PBEsol on rescaled r2SCAN geometries run on dititanium nitride [P42/mnm, no. 136], V_Ti–He complex, helium with 3 N in its first coordination shell (remark: not checked against measurements) finished: ZPE-uncorrected E_bind(He_i–vacancy) with attraction taken as positive = 1.73 eV, Eb(He–vacancy) for interstitial He (positive = bound, incl. r²SCAN ZPE) = 1.70 eV
r2SCAN+rVV10 on rescaled r2SCAN geometries run on iridium(IV) oxide [P42/mnm, no. 136], V_Ir–He complex, helium with 6 O in its first coordination shell (remark: not checked against measurements) finished: ZPE-uncorrected E_bind(He_i–vacancy) with attraction taken as positive = 1.00 eV, Eb(He–vacancy) for interstitial He (positive = bound, incl. r²SCAN ZPE) = 1.01 eV